1. AlN:Sn (P6₃mc) with [Sn] = 6.7×10²⁰ cm⁻³ (1.39% of Al sites), non-SOC calculation, ordered array of neutral impurities, host at its undoped r2SCAN lattice constants: LAK on r2SCAN geometries (remark: not checked against measurements) calculated mean energy of the minority-spin in-gap impurity band above the valence band maximum 4.97 eV, calculated minimum energy E_min of the impurity-derived minority-spin gap states (vs. VBM) 4.79 eV, calculated energy above E_v of the top of the minority-spin impurity band in the band gap 5.03 eV, minority-spin (↓) in-gap IB filling 0.0 %, fraction of the minority-spin in-gap impurity band localized on Sn 32 %, combined contribution of the sites adjacent to the Sn dopant to the spin-minority defect band in the gap 48 %